{"compound": "NbSn₂Te₆", "space_group": "No. 12", "method": "rVV10", "ρ [g/cm³]": 6.186, "average nearest-neighbor distance [angstrom]": 2.920, "unit-cell edge length a [angstrom]": 18.66, "b-axis length [angstrom]": 4.009, "cell parameter along the c axis [angstrom]": 7.944, "conventional unit cell angle β [°]": 98.00}